DFT results

initially bare Ru(10-10), after adsorbing 17.4 H per nm², 0.92 nm² cell; RPBE//r2SCAN+rVV10 (remark: r2SCAN+rVV10 missed its lab check on level shifts; r2SCAN+rVV10's magnetism here may be an artefact); work function 4.95 eV; work function change upon surface modification 0.38 eV
Cu2Al3 [P-3m1], free-standing 1.16 nm diameter [2-1-10] nanowire, 30 atoms per repeat, as Al18Cu12; r2SCAN (remark: this method missed its lab check on elements' work functions; magnetic here, unlike the bulk, perhaps spuriously); work function 4.30 eV
ScAl [Pm-3m], free-standing 2.39 nm thick (110) film, 10 atomic layers; PBEsol on rescaled r2SCAN geometries (remark: this method missed its lab check on elements' work functions); work function 3.67 eV
atomic F adsorbed on the Al-terminated (110) surface of D0₂₃ ZrAl3, lateral cell area: 1.47 nm²; rev-vdW-DF2; work function Φ at 0.7 nm⁻² 4.21 eV; adsorbate Bader charge, averaged over the adlayer, at 0.7 adsorbates/nm² -0.98 e; work function Φ at 2.0 nm⁻² 4.26 eV; adsorbate Bader charge, averaged over the adlayer, at 2.0 adsorbates/nm² -0.98 e
an adlayer of iPr-dad on Ni/Si-terminated NiSi(111), 1.54 nm² cell, iPr-dad: 1,4-diisopropyl-1,4-diazabutadiene; rev-vdW-DF2 (remark: a lone adsorbate has a lower form); work function Φ at 0.6 nm⁻² 3.88 eV; adsorbate Bader charge, averaged over the adlayer, at 0.6 adsorbates/nm² -1.45 e